* CuFSrTe (space group P4/nmm, no. 129), (101) facet, terminated by Sr over CuF: r²SCAN surface energy 0.50 J/m²
* Co2Pt3 (space group I4/mmm, no. 139), (105) facet, terminated by Co2Pt3 over Co2Pt3: r²SCAN surface energy 1.79 J/m²